formula & system & functional & remark & O K-edge XANES onset shift (same atom, with defect minus without) [eV] & O K-edge XANES centroid shift (same atom, with defect minus without) [eV] \\
\hline
am-InGaZnO4 & O atom (neighbours Zn at 1.99 Å (which has 4 O), In at 2.15 Å (4 O), In at 2.18 Å (5 O), In at 2.34 Å (6 O); 1.94 Å from the defect) at an O vacancy (charge +2; the missing O was bonded to 2 In and 2 Zn; nearest metals Zn at 2.0 Å, In at 2.2 Å, In at 2.5 Å, Zn at 2.6 Å and Ga at 3.1 Å) & r2SCAN with a full core hole & such values missed their lab check; a learned potential made the glass; includes a lasting rearrangement of the glass & -0.12 & -0.15 \\